MgBe₂S₃ (010) (space group Cc), film 10.9 angstroms in thickness by WC → calculated E_gap 3.51 eV
CaAgCuSi2 (space group I-4m2), (100) surface, 4.1 Å film by DFT-PBEsol → electron work function 3.70 eV
VMo₄Ge₃ (space group I4/mcm) by PET-MAD-S 1.6 (machine-learned potential) → bulk modulus 200 GPa
Cs2VCl4Br2 (space group I4/mmm), (100) surface, 11.0 Å film by hybrid DFT (HSE06) → magnetic moment 0.11 μB per atom